First-principles data

[LDA (VWN)] rhombohedral Mg2GdNi9 (R-3m) (remark: doubtful): net moment = 0.57 μB/atom